r²SCAN+rVV10 predicts that orthorhombic CHfN<sub>2</sub>Nb<sub>3</sub> (space group Imm2, #44) has an electronic density of states near the Fermi level (within about 0.2 eV) of 0.419 states/eV per atom. hybrid DFT (HSE06) gives a (10-10)-oriented slab of CoPd (film thickness ~9 Å, {211}-oriented with respect to the parent cubic axes, Cu in place of the outermost Pd) an electronic density of states near the Fermi level (within about 0.2 eV) of 0.307 states/eV per atom, a DOS spin polarization near E<sub>F</sub> of -27.57 % and a max. atomic spin moment m<sub>s</sub> of 2.264 μB. vdW-DF3-opt1 gives tetragonal Ru<sub>5</sub>SnTi<sub>4</sub> (110) (space group P4/mmm, #123) (8.7 Å thick layer) an electronic density of states near the Fermi level (within about 0.2 eV) of 0.657 states/eV per atom. DFT (r2SCAN) predicts that cubic IrRuScZr (110) (space group F-43m, #216) (4.5 Å thick layer) has an electronic density of states near the Fermi level (within about 0.2 eV) of 0.439 states/eV per atom. hybrid DFT (HSE06) gives tetragonal LaOSn (100) (space group P4/nmm, #129) (10.1 Å thick layer) (remark: doubtful) an electronic density of states near the Fermi level (within about 0.2 eV) of 0.186 states/eV per atom. HISS gives the (110) surface of TiVMoCo (space group F-43m) (4.2 Å film) an electronic density of states near the Fermi level (within about 0.2 eV) of 0.632 states/eV per atom. HISS+SOC predicts that orthorhombic HfSnZr (010) (space group Pnma, #62) (9.6 Å thick layer) has an electronic density of states near the Fermi level (within about 0.2 eV) of 0.791 states/eV per atom. hybrid DFT (HSE06) gives hexagonal C<sub>2</sub>GaSnZr<sub>4</sub> (space group P-6m2, #187) an electronic density of states near the Fermi level (within about 0.2 eV) of 0.261 states/eV per atom.